Task: estimate the HSE06@PBE result for rhombohedral PbAl2HfO6 in R32, no. 155.
Answer: calculated energy band gap 3.72 eV

Task: estimate the DFT (PBEsol) result for NbW in Pm-3m.
Answer: DOS near E_F (about ±0.2 eV) 0.569 states/eV per atom and avg. Fermi velocity v_F 8.360 10⁵ m/s

Q: What does PBE+D3(BJ) give for trigonal TaWS2Se2 in P3m1, no. 156 ((0001)-plane biaxial strain: +1%)?
A: The DOS near E_F (about ±0.4 eV) is 0.342 states/eV per atom, the strain-induced change in total energy is 2.797 meV/atom and the average in-plane normal stress (+ tensile, − compressive) is 2.417 GPa.

Q: What does PET-OMat-S (machine-learned potential) give for orthorhombic Mg2AuIn in Pmm2, no. 25?
A: The Voigt–Reuss–Hill shear modulus is 13.87 GPa, the E_VRH is 38.31 GPa, the Poisson's ratio ν_H in the Hill approximation is 0.381, the polycrystalline longitudinal sound velocity is 3.185 km s⁻¹, the polycrystalline transverse sound velocity is 1.395 km s⁻¹ and the Debye temperature (elastic) is 170.0 K.